Calculated properties

Within PBE0-D3(BJ), the gas-phase reaction SeH(NCO) → SeH + NCO (remark: not checked against measurements) is found to have an enthalpy of bond dissociation at 298 K of 247.8 kJ mol⁻¹ and a reaction entropy at 298 K and 1 bar of 132 J/(mol K).

Within r2SCAN-D4//PBE0-D3(BJ), the gas-phase reaction Si(allyl)Cl3 → SiCl3 + allyl (remark: not checked against measurements) is found to have an enthalpy of bond dissociation at 298 K of 282.4 kJ mol⁻¹.

the gas-phase reaction AlMe2(CH2SiMe3) → AlMe2 + CH2SiMe3 was studied in PBE0-D3(BJ) (remark: not checked against measurements), where its enthalpy of bond dissociation at 298 K equals 340.0 kJ mol⁻¹ and its reaction entropy at 298 K and 1 bar equals 188 J/(mol K).

the gas-phase reaction SbH2(OSiMe3) → SbH2 + OSiMe3 was studied in CCSD(T)//PBE0-D3(BJ) (remark: not checked against measurements), where its enthalpy of bond dissociation at 298 K equals 339.2 kJ mol⁻¹.

Within CCSD(T)//PBE0-D3(BJ), the gas-phase reaction ScCp2I → ScCp2 + I (remark: not checked against measurements) is found to have an enthalpy of bond dissociation at 298 K of 364.7 kJ mol⁻¹.

Within ωB97M-V//PBE0-D3(BJ), the gas-phase reaction ZrCp(OH)3 → ZrCp(OH)2 + OH (remark: not checked against measurements) is found to have an enthalpy of bond dissociation at 298 K of 489.5 kJ mol⁻¹, a free energy change ΔG for the reaction at 298 K, 1 bar of 453 kJ mol⁻¹, a free energy change ΔG for the reaction at 500 K, 1 bar of 429 kJ mol⁻¹ and a free energy change ΔG for the reaction at 700 K, 1 bar of 405 kJ mol⁻¹.

Within CCSD(T)//PBE0-D3(BJ), the gas-phase reaction AlCl2(NSi2H6) → AlCl2 + NSi2H6 (NSi2H6: disilylamido) (remark: not checked against measurements) is found to have an enthalpy of bond dissociation at 298 K of 473.7 kJ mol⁻¹.

Within ωB97M-V//PBE0-D3(BJ) in PySCF, the gas-phase reaction GaH2(NMe2) → GaH(NMe2) + H (remark: not checked against measurements) is found to have an enthalpy of bond dissociation at 298 K of 345.1 kJ mol⁻¹.

the gas-phase reaction NbBr5 → NbBr4 + Br was studied in ωB97M-V//PBE0-D3(BJ) (remark: not checked against measurements; unsure, as CCSD(T) disagrees), where its enthalpy of bond dissociation at 298 K equals 180.8 kJ mol⁻¹, its free energy change ΔG for the reaction at 298 K, 1 bar equals 138 kJ mol⁻¹, its free energy change ΔG for the reaction at 500 K, 1 bar equals 109 kJ mol⁻¹ and its free energy change ΔG for the reaction at 700 K, 1 bar equals 81 kJ mol⁻¹.

Within ωB97M(2)//PBE0-D3(BJ), the gas-phase reaction AlH2F → AlHF + H (remark: not checked against measurements) is found to have an enthalpy of bond dissociation at 298 K of 354.5 kJ mol⁻¹.

Within r2SCAN-D4//PBE0-D3(BJ), the gas-phase reaction ScCl → Sc + Cl (remark: not checked against measurements; a ground state's spin is unsure) is found to have an enthalpy of bond dissociation at 298 K of 481.0 kJ mol⁻¹.

Within ωB97M(2)//PBE0-D3(BJ), the gas-phase reaction WCp2H2 → WCp2H + H (remark: not checked against measurements) is found to have an enthalpy of bond dissociation at 298 K of 318.4 kJ mol⁻¹.

the gas-phase reaction Bi(OiPr)3 → Bi(OiPr)2 + OiPr was studied in ωB97M-V//PBE0-D3(BJ) (remark: not checked against measurements), where its enthalpy of bond dissociation at 298 K equals 278.0 kJ mol⁻¹, its free energy change ΔG for the reaction at 298 K, 1 bar equals 217 kJ mol⁻¹, its free energy change ΔG for the reaction at 500 K, 1 bar equals 173 kJ mol⁻¹ and its free energy change ΔG for the reaction at 700 K, 1 bar equals 130 kJ mol⁻¹.

the gas-phase reaction WO2I2 → WOI2 + O was studied in r2SCAN-D4//PBE0-D3(BJ) (remark: not checked against measurements), where its enthalpy of bond dissociation at 298 K equals 694.5 kJ mol⁻¹.

Within ωB97M(2)//PBE0-D3(BJ), the gas-phase reaction Cr(CO)5(PH3) → Cr(CO)5 + PH3 (remark: this method missed its lab check) is found to have an enthalpy of bond dissociation at 298 K of 169.7 kJ mol⁻¹.

Within ωB97M-V//PBE0-D3(BJ), the gas-phase reaction Nb(tBu)F4 → NbF4 + tBu (remark: not checked against measurements) is found to have an enthalpy of bond dissociation at 298 K of 191.7 kJ mol⁻¹, a free energy change ΔG for the reaction at 298 K, 1 bar of 138 kJ mol⁻¹, a free energy change ΔG for the reaction at 500 K, 1 bar of 100 kJ mol⁻¹ and a free energy change ΔG for the reaction at 700 K, 1 bar of 63 kJ mol⁻¹.

the gas-phase reaction Co(CO)4 → Co(CO)3 + CO was studied in PBE0-D3(BJ) (remark: this method missed its lab check), where its enthalpy of bond dissociation at 298 K equals 124.0 kJ mol⁻¹ and its reaction entropy at 298 K and 1 bar equals 149 J/(mol K).

the gas-phase reaction TaI3 → TaI2 + I was studied in CCSD(T)//PBE0-D3(BJ) (remark: a ground state's spin is unsure), where its enthalpy of bond dissociation at 298 K equals 317.7 kJ mol⁻¹.

Within ωB97M-V//PBE0-D3(BJ), the gas-phase reaction ScCl2(NHtBu) → ScCl2 + NHtBu (remark: not checked against measurements) is found to have an enthalpy of bond dissociation at 298 K of 395.2 kJ mol⁻¹, a free energy change ΔG for the reaction at 298 K, 1 bar of 341 kJ mol⁻¹, a free energy change ΔG for the reaction at 500 K, 1 bar of 302 kJ mol⁻¹ and a free energy change ΔG for the reaction at 700 K, 1 bar of 262 kJ mol⁻¹.

the gas-phase reaction ZnH(SiH3) → Zn(SiH3) + H was studied in PBE0-D3(BJ), where its enthalpy of bond dissociation at 298 K equals 302.7 kJ mol⁻¹ and its reaction entropy at 298 K and 1 bar equals 119 J/(mol K).

Within r2SCAN-D4//PBE0-D3(BJ), the gas-phase reaction ZnCl2(NMe3) → ZnCl2 + NMe3 (remark: not checked against measurements) is found to have an enthalpy of bond dissociation at 298 K of 102.7 kJ mol⁻¹.

Within r2SCAN-D4//PBE0-D3(BJ), the gas-phase reaction In(C5Me5) → In + C5Me5 (remark: not checked against measurements; spin-orbit coupling is treated only roughly) is found to have an enthalpy of bond dissociation at 298 K of 262.3 kJ mol⁻¹.

the gas-phase reaction BCl2(OH) → BCl(OH) + Cl was studied in PBE0-D3(BJ) (remark: not checked against measurements), where its enthalpy of bond dissociation at 298 K equals 494.6 kJ mol⁻¹ and its reaction entropy at 298 K and 1 bar equals 137 J/(mol K).

the gas-phase reaction Ga(NH2)2(NMe2) → Ga(NH2)(NMe2) + NH2 was studied in ωB97M(2)//PBE0-D3(BJ) (remark: not checked against measurements), where its enthalpy of bond dissociation at 298 K equals 378.1 kJ mol⁻¹.

the gas-phase reaction Sn(iPr)4 → Sn(iPr)3 + iPr was studied in CCSD(T)//PBE0-D3(BJ), where its enthalpy of bond dissociation at 298 K equals 262.0 kJ mol⁻¹.

the gas-phase reaction SiF3(NH2) → SiF2(NH2) + F was studied in PBE0-D3(BJ), where its enthalpy of bond dissociation at 298 K equals 655.0 kJ mol⁻¹ and its reaction entropy at 298 K and 1 bar equals 142 J/(mol K).

the gas-phase reaction Ge(dmae)2 → Ge(dmae) + dmae (dmae: 2-dimethylaminoethoxo) was studied in PBE0-D3(BJ) (remark: not checked against measurements), where its enthalpy of bond dissociation at 298 K equals 369.5 kJ mol⁻¹ and its reaction entropy at 298 K and 1 bar equals 220 J/(mol K).

the gas-phase reaction GeH2(OMe2) → GeH2 + Me2O was studied in CCSD(T)//PBE0-D3(BJ) (remark: not checked against measurements), where its enthalpy of bond dissociation at 298 K equals 68.9 kJ mol⁻¹.

the gas-phase reaction GeCl4(SMe2) → GeCl4 + Me2S was studied in ωB97M-V//PBE0-D3(BJ) (remark: not checked against measurements; a ligand is only loosely held), where its enthalpy of bond dissociation at 298 K equals 14.6 kJ mol⁻¹, its free energy change ΔG for the reaction at 298 K, 1 bar equals -24 kJ mol⁻¹, its free energy change ΔG for the reaction at 500 K, 1 bar equals -54 kJ mol⁻¹ and its free energy change ΔG for the reaction at 700 K, 1 bar equals -85 kJ mol⁻¹.

Within ωB97M-V//PBE0-D3(BJ), the gas-phase reaction PdBr → Pd + Br (remark: not checked against measurements) is found to have an enthalpy of bond dissociation at 298 K of 219.3 kJ mol⁻¹, a free energy change ΔG for the reaction at 298 K, 1 bar of 195 kJ mol⁻¹, a free energy change ΔG for the reaction at 500 K, 1 bar of 179 kJ mol⁻¹ and a free energy change ΔG for the reaction at 700 K, 1 bar of 162 kJ mol⁻¹.

Within ωB97M-V//PBE0-D3(BJ), the gas-phase reaction SiMe3(OEt) → SiMe3 + OEt (remark: not checked against measurements) is found to have an enthalpy of bond dissociation at 298 K of 492.9 kJ mol⁻¹, a free energy change ΔG for the reaction at 298 K, 1 bar of 438 kJ mol⁻¹, a free energy change ΔG for the reaction at 500 K, 1 bar of 398 kJ mol⁻¹ and a free energy change ΔG for the reaction at 700 K, 1 bar of 359 kJ mol⁻¹.

the gas-phase reaction ZnF(OH) → Zn(OH) + F was studied in ωB97M-V//PBE0-D3(BJ), where its enthalpy of bond dissociation at 298 K equals 511.4 kJ mol⁻¹, its free energy change ΔG for the reaction at 298 K, 1 bar equals 471 kJ mol⁻¹, its free energy change ΔG for the reaction at 500 K, 1 bar equals 444 kJ mol⁻¹ and its free energy change ΔG for the reaction at 700 K, 1 bar equals 417 kJ mol⁻¹.